V2RhNi8 [#12]
functional: DFT-HSE06
remark: doubtful: it includes the strain energy of another functional's geometry
energy of formation: -0.04 eV per atom